| Formula | System | Functional | Remark | Result |
|---|---|---|---|---|
| reaction Mo((CH3)3CNH)((CH3)3CN)(NH3)* → Mo((CH3)3CNH2)((CH3)3CN)(NH2)* on Mo/N-terminated β-Mo2N(001) | - | optB88-vdW//rev-vdW-DF2 | the same calculation in rev-vdW-DF2 missed its lab check; the program warned about an electronic state; further bonds break past the saddle | activation barrier from the adsorbed reactant 1.24 eV |
| regular Hf-O bond near the interface of orthorhombic Hf0.5Zr0.5O2(100) on amorphous SiO2 | 0.2 Å into the orthorhombic Hf0.5Zr0.5O2 from interface 1, total charge 0, reaction: among the atoms of Hf-O + H2O, a step that breaks Hf-O, O-Si and O-H and forms O-H | HISS | one path at one site in one model; a more direct path may be much lower; not checked against measurements | forward barrier 1.06 eV; reverse barrier 0.77 eV |